Calculated properties

Calculations on LiBi3O6 [R3, #146] with r2SCAN+D4 yield a formation energy of -1.33 eV per atom.

With r2SCAN, we obtain for KLiS2O7 [C2] a formation energy of -1.75 eV per atom.

Calculations on Li2CaGe [Pnnm, #58] with HSE06 yield a formation energy of -0.44 eV per atom.

Calculations on Fe7RhH [Cm, #8] with r2SCAN yield a formation energy of -0.05 eV per atom.

Calculations on MnO [Fm-3m, #225] with r2SCAN+U yield a formation energy of -1.96 eV per atom. In experiments on MnO (manganosite, Fm-3m), the formation enthalpy is -385.22 kJ/mol (298 K, calorimetry).

Calculations on NaAcS2 [I41/amd, #141] with HSEsol yield a formation energy of -2.02 eV per atom.

With PBE, we obtain for CsPtTl [F-43m, #216] a formation energy of 0.02 eV per atom.

With r2SCAN, we obtain for KMnSb2 [P4/nmm] a formation energy of -0.37 eV per atom.

Calculations on tetragonal PbVO3 with PBE yield a formation energy of -1.88 eV per atom.

With r2SCAN, we obtain for TiPdSn [P-62m, #189] a formation energy of -0.47 eV per atom.

With r2SCAN, we obtain for CsPd2F5 [Imma, #74] a formation energy of -1.88 eV per atom.

Calculations on V2Pt [Fm-3m] with PBE yield a formation energy of 0.20 eV per atom.